Within r2SCAN+U, Nb2 O5 V1 in Cmc21 is found to have a formation energy of -2.7 eV/atom. Within r2SCAN+rVV10, CuAlSn2P4 in I-4 is found to have a formation energy of -0.3 eV/atom. Within r2SCAN+U, BaCu2O3 in P43212 is found to have a formation energy of -1.5 eV/atom. Within DFT-r2SCAN, In2 Ru3 Sn5 in I-43m (spin-unpolarized) is found to have a formation energy of -0.1 eV/atom.